{"formula": "Al2Ga4Se3S3", "case": "2D form", "xc": "PBE", "remark": "doubtful", "hole effective mass (harmonic mean over directions) [m_e]": 3.131}
{"formula": "KNaGe7", "sg": "P3m1, no. 156", "xc": "LDA", "remark": "doubtful: it includes the strain energy of another functional's geometry", "enthalpy of formation [eV/atom]": 0.06}
{"formula": "ZnSiO3", "sg": "C2/m, no. 12", "xc": "LDA", "enthalpy of formation [eV/atom]": -2.40, "experiment": "ZnSiO3 (phase not stated): formation enthalpy -1263 kJ/mol (298 K)"}
{"formula": "Pb2HfSnO6", "sg": "P4mm, no. 99", "xc": "r²SCAN", "mean atomic volume [A^3/atom]": 13.9}
{"formula": "chalcopyrite BeSiN2 (110)", "case": "film 7.2 angstroms in thickness", "xc": "RPBE", "CBM depth below vacuum [eV]": 3.58}
{"formula": "YSc2N3", "sg": "Immm", "case": "(001) surface, 9.8 Å film", "xc": "r²SCAN", "ionization potential [eV]": 3.75}
{"formula": "MnNiCl4", "case": "In_Mn defect in a sheet, 25% In doping", "xc": "PBE", "calculated energy of the lowest unoccupied state relative to the highest occupied state [eV]": 0.036}
{"formula": "TiSSe", "case": "2D form", "xc": "PBE", "remark": "doubtful", "work function [eV]": 5.36}
{"formula": "CdZnS2", "sg": "P3m1, no. 156", "case": "V_Cd^0 defect (site 3 of 4), 48-atom supercell, referenced to the pure elements", "xc": "PET-OMat-S (machine-learned potential)", "energy of formation [eV]": 3.36}
{"formula": "Ba5Sn3", "sg": "Fmmm, no. 69", "case": "In_Sn defect (8-fold site), 1 of 12 replaced", "xc": "MACE-MPA-0 (machine-learned potential)", "substitutional energy [eV]": 0.87}
{"formula": "Cr2NCl", "sg": "P3m1", "case": "(11-20) surface, 4.7 Å film", "xc": "PBE", "remark": "doubtful", "ionization potential [eV]": 4.54}
{"formula": "AlInTeSe", "case": "2D form", "xc": "LDA", "remark": "doubtful: it includes the strain energy of another functional's geometry", "mixing energy relative to isostructural In2TeSe and Al2TeSe sheets [meV/atom]": -8.555}